DFT results

Q: What does DFT (r2SCAN) give for an In atom (bonded to 6 O at 2.12 to 2.22 Å) in amorphous InGaZnO4 (cooled at 270 K/ps) (defect-free, quenched sample 6) (remark: such values missed their lab check, which had only other elements; a learned potential made the glass)?
A: The C_Q(¹¹⁵In) is -106 MHz and the electric field gradient asymmetry parameter is 0.47.